Calculated properties

Formula	Space group	Case	Theory	Remark	Result
Langmuir–Hinshelwood step MoH* + H* → Mo* + H2* on Si-terminated Mo5Si3(110)	-	-	harmonic transition-state theory on r²SCAN+rVV10//rev-vdW-DF2	the same calculation in rev-vdW-DF2 missed its lab check on barriers; only an estimate, as no saddle converged	log10 of the forward rate constant in s⁻¹ (200 °C, per site at unit coverages) 2.1; log10 of the forward rate constant in s⁻¹ (300 °C, per site at unit coverages) 4.1; log10 of the forward rate constant in s⁻¹ (400 °C, per site at unit coverages) 5.5; log10 of the backward rate constant in s⁻¹ (300 °C, per site at unit coverages) 11.5
the gas-phase ligand exchange SiH(CH3)3 + BH3 → SiH2(CH3)2 + BH2CH3	-	-	CCSD(T)//ωB97X-D3(BJ)	not checked against measurements	activation enthalpy at 298 K (from separated reactants, singlet path) 55.5 kJ/mol
bixbyite diindium trioxide	Ia-3	substitutional aluminum on the indium site (AlIn), In site in a shell of 6 O, mean radius 2.19 Å, charge states +1 and 0 with net moments of 1 μB and 0 μB respectively, the 0 state being metastable	DD-r²SCAN + one-dimensional multiphonon theory with HSE06 coupling	other routes probably dominate; such values missed their lab check badly, and real capture can be far faster	direct multiphonon capture cross-section at 300 K (electron capture at charge +1) 6.2e-19 cm²
tetragonal zirconium(IV) oxide	-	substitutional antimony on the zirconium site (SbZr)	DD-RSH-CAM	-	distance from the Sb atom to its nearest neighbour, O (charge +1) 1.92 Å; displacement of the Sb atom from the lattice site (charge +1) 0.29 Å; distance from the Sb atom to its nearest neighbour, O (charge -1) 2.21 Å; displacement of the Sb atom from the lattice site (charge -1) 0.03 Å